Simulation summary

When rhombohedral ordered In$_{0.5}$Ga$_{0.5}$YN$_2$ (R3m) (under uniaxial strain of +1.2% in the [11$\bar{2}$0] direction) is calculated with r²SCAN, the computed smallest direct gap is 1.072 eV.
When Rb2AcBiS4 (P2/m) (at 4 GPa) is calculated with HSE06, the computed smallest direct gap is 2.931 eV.
We ran HSE06 on trigonal Cd$_5$ZnS$_2$Te$_4$ (P3m1) and found that its computed smallest direct gap is 1.039 eV and its directionally averaged hole effective mass (harmonic mean) is 0.287 m₀.
When monoclinic Cs$_2$CaCd$_2$S$_4$ (C2/m) (under uniaxial strain of +1.2% in the [100] direction) is calculated with HISS+SOC, the computed smallest direct gap is 3.461 eV.
When cubic zinc telluride (F$\bar{4}$3m) (sheared by +2.25% between the [110] and [001] axes) is calculated with LDA (VWN), the computed smallest direct gap is 0.921 eV. Experiment gives unstrained ZnTe (cubic, F-43m) a band gap of 2.26 eV (300 K).
We ran PBE0-1/3 on monoclinic ordered Ba$_2$ZnSb$_{1.5}$P$_{0.5}$ (Cm) and found that its computed smallest direct gap is 2.106 eV.
When rhombohedral ordered ZnS$_{0.5}$Te$_{0.5}$ (R3m) (+2% biaxial strain parallel to (10$\bar{1}$0)) is calculated with HSE06, the computed smallest direct gap is 1.056 eV.
We ran HISS on cubic cadmium monoxide (Fm$\bar{3}$m) (+2.4% biaxial strain parallel to (001)) (remark: doubtful) and found that its computed smallest direct gap is 3.210 eV. Measurements on unstrained CdO (rocksalt, Fm-3m) find a smallest direct gap of 2.3 eV (optical band gap).